r2SCAN gives NaAlO2(010) (space group Cm) a surface energy of 1.20 J/m².

r2SCAN gives BaCu4O4(221) (space group P4/nbm) a surface energy of 0.48 J/m².

r2SCAN gives Sc5Rh2(310) (space group C2/c) a surface energy of 1.41 J/m².

r2SCAN predicts that ordered Hf0.5Zr0.5O2(111) (space group P-1) has a surface energy of 1.21 J/m².

r²SCAN+rVV10 predicts that the (11-23) surface of BaYO2 (space group R-3m) has a surface energy of 0.85 J/m².

r2SCAN gives ZrCu2Zn(210) (space group Fm-3m) a surface energy of 2.00 J/m².

r2SCAN predicts that Fe3Ga2(01-12) (space group R-3m) (remark: perhaps lowered by a distortion) has a surface energy of 1.55 J/m².

r2SCAN predicts that CsSc2ThAsTe3(0001) (space group R3m) has a surface energy of 0.37 J/m².

r²SCAN+rVV10 gives TlBi4S7(0001) (space group P-3m1) a surface energy of 0.15 J/m².

r2SCAN predicts that InGaO3(001) (space group Pna2_1) (remark: may be polar) has a surface energy of 1.51 J/m².

PBEsol predicts that LiTiPt2(221) (space group Fm-3m) has a surface energy of 1.65 J/m².

r2SCAN predicts that Ti5O7(010) (space group C2/m) has a surface energy of 1.08 J/m².

r2SCAN predicts that Ni6GeSi2(10-11) (space group P-62m) (no spin) has a surface energy of 1.78 J/m².

r²SCAN+rVV10 predicts that BaSn2Bi(01-12) (space group R-3m) has a surface energy of 0.57 J/m².

r2SCAN gives Ca3C3Se(10-12) (space group P-6m2) (remark: may be polar) a surface energy of 0.91 J/m².

r2SCAN gives RhPtGe4(102) (space group P4/mmm) a surface energy of 0.95 J/m².